## Ag1 Na1 O1 [#139]
PBE results
lowest optical phonon at the zone centre (negative if imaginary): 55.10 cm⁻¹
mean electronic relative permittivity: 4.461
long-wavelength refractive index (mean over directions): 2.112

## wurtzite CuCl [P63mc]
PET-OMAD-S (machine-learned potential) results
lowest optical phonon at the zone centre (negative if imaginary): 29.62 cm⁻¹